ωB97M-V/C-PCM//B3LYP-D4 run on the aqueous cleavage of the Si-O bond of Si(OSiH3)2Cl-OSiH3 (a cluster model of SiO2) by OH⁻, 3 further explicit waters, etchant at 1 mol/L, associative path (remark: this method missed its lab check; the change with temperature is unreliable) finished: per-bond log10 TST rate (rate in s⁻¹) for 1 M etchant at T = 80 °C = 2.3